First-principles data

compound, system, method, remark, "change in ionization potential relative to the bare film (from the bulk VBM, averaged over both surfaces) [eV]"
free-standing (011) slab of polar orthorhombic (Pca21) HfO2 with 6 cation layers, "polar c axis, OH⁻ groups added to the positive face and H⁺ ions to the negative face, 1 of each per 37 Å² surface cell", r2SCAN+rVV10, not checked against measurements; the bare film is only metastable; sensitive to the arrangement of H, 0.19
"t-ZrO2 (112) slab in vacuum (P42/nmc, 8 cation layers)", "planes indexed using lattice constants 3.6, 3.6, 5.2 Å, after adsorption of 3 NH3 on each face of the 37 Å² cell", r2SCAN+rVV10, not checked against measurements; the bare film is only metastable; it may have no barrier to the lower form; some molecules are loosely bound and turn easily; sensitive to the arrangement of H; only metastable, -1.58